Y7Zn2Te2 (Imm2); r²SCAN; total spin magnetic moment with spin-orbit coupling: 0.89 μB per formula unit
Ba6Sb3O (Cmc2_1); r²SCAN+rVV10; total spin magnetic moment with spin-orbit coupling: 0.92 μB per formula unit